Computed values

Formula; Space group; Case; Theory; Remark; Dilatation ΔV/V [%]
Ni4Pt2PdFe; No. 115; at a pressure of 6 GPa; GGA-PBEsol; -; -2.443
Rh4CoCr2V; No. 139; at a pressure of 6 GPa; GGA-PBEsol; doubtful; -2.251
Sn3MgO4; No. 99; at a pressure of 2 GPa; r2SCAN+D3(BJ); -; -6.314
Sc2Ba2O5; No. 123; at a pressure of 6 GPa; HSE06 hybrid DFT; -; -4.666
Cr3NbHf2N6; P3m1; at 5 GPa; GGA-PBEsol; -; -1.734
Zn8NbMn3; No. 156; at a pressure of 15 GPa; r2SCAN meta-GGA; -; -11.14
BiCo2MgO6; No. 146; at a pressure of 12 GPa; r2SCAN meta-GGA; -; -5.642
Al3Ga4As7; No. 146; at a pressure of 4 GPa; HSE06 hybrid DFT; -; -4.720
Ga6NP4As; No. 156; at a pressure of 5 GPa; r2SCAN meta-GGA; -; -4.850
Pd5Co; No. 155; at a pressure of 6 GPa; GGA-PBEsol; -; -2.699
Ti4ZrSe10; No. 164; at a pressure of 2 GPa; r2SCAN+D3(BJ); -; -5.111
SnNiCu2; No. 160; at a pressure of 2.5 GPa; r2SCAN meta-GGA; -; -1.640
TiS (titanium monosulfide); No. 187; at a pressure of 8 GPa; r2SCAN meta-GGA; -; -4.780
PbSnZnSe3; I4mm; at 2 GPa; r2SCAN meta-GGA; -; -4.487
InHf4C2Sb; No. 187; at a pressure of 7.5 GPa; r2SCAN meta-GGA; -; -4.515
YAg2Ga2; I4/mmm; at 2.5 GPa; r2SCAN meta-GGA; -; -2.553